Simulation summary

Compound, Space group, Theory, Field gradient Vzz (Hg) [×10²¹ V/m²], Field gradient's asymmetry (Hg), Quadrupole coupling size (Hg) [MHz], Highest NQR line (Hg) [MHz]
TlHgBr5, No. 15, r2SCAN+rVV10, 16.0, 0.85, 149, 83.2